Hf3Pt2SSe9 (space group P3m1), +1% uniaxial strain along [1-100], other dimensions held by optB88-vdW → calculated band gap 0.30 eV